Simulation summary

Crystal & System & Functional & Length of the Cl-Si bond anchoring it to the surface prior to recoil [Å] & Bader charge on the kicked Cl atom before the kick [e] \\
\hline
H/Si$_{0.5}$Ge$_{0.5}$(100)-(2×1) (1 H per dimer atom) + HCl (1.6 nm⁻²) & recoil ejection of Cl from the surface, kick along the outward normal to the Cl atom, which has 1 Cl-Si bond to the surface and is outermost, 1.22 nm² cell at 0 K & r2SCAN meta-GGA & 2.07 & -0.76 \\